Simulation summary

When monoclinic NaFeS₂ (space group C2/m) is calculated with SCAN (remark: not the ground state; doubtful: it includes the strain energy of another functional's geometry), the formation energy per atom is -0.67 eV per atom. When orthorhombic Ta₂MoCu₆Al₃ (space group Cmmm) is calculated with r2SCAN, the formation energy per atom is -0.11 eV per atom. We ran optB88-vdW on K2LiAs (space group R3m) (remark: doubtful: it relaxed to a cell whose proportions differ from the given one's by over 8%) and found that its formation energy per atom is -0.57 eV per atom. When PdPt3Zn4 (space group P4/mmm) is calculated with LDA, the formation energy per atom is -0.57 eV per atom. We ran LDA on YTlSe3 (space group R3m) (remark: doubtful: it includes the strain energy of another functional's geometry) and found that its formation energy per atom is -0.99 eV per atom. We ran HSE06 on Mg2InRu3Ir3Sn3 (space group Imm2) and found that its formation energy per atom is -0.41 eV per atom. When orthorhombic La₄NiGa₃ (space group Pmm2) is calculated with PET-OMat-S (machine-learned potential), the formation energy per atom is -0.51 eV per atom. We ran MS-PBEl on tetragonal Sr₄Zn (space group I4/mmm) (remark: doubtful: it includes the strain energy of another functional's geometry) and found that its formation energy per atom is -0.02 eV per atom. We ran HSE06 on orthorhombic Na₂LiO₉ (space group Imm2) and found that its formation energy per atom is -0.40 eV per atom. We ran r2SCAN on SrMg5As4 (space group P-3m1) and found that its formation energy per atom is -0.96 eV per atom. We ran LAK on hexagonal Ti₂PtNiAl₂ (space group P-6m2) (remark: doubtful: it includes the strain energy of another functional's geometry) and found that its formation energy per atom is -0.70 eV per atom. When tetragonal Ta₂HfW₅ (space group P-4m2) is calculated with PBEsol, the formation energy per atom is -0.02 eV per atom. When 1T-zirconium diselenide (space group P-3m1) is calculated with RPA@r2SCAN, the formation energy per atom is -1.50 eV per atom. We ran PBEsol on tetragonal Ba₂P (space group I4₁/amd) and found that its formation energy per atom is -0.80 eV per atom. We ran rSCAN on Mg4LaY (space group F-43m) (remark: doubtful: it includes the strain energy of another functional's geometry) and found that its formation energy per atom is -0.13 eV per atom. When Cd3Ag (space group Cmmm) is calculated with PET-OMat-S (machine-learned potential), the formation energy per atom is -0.02 eV per atom. Experiment gives Cd3Ag (P63/mmc) a formation enthalpy of -20 kJ/mol (298 K).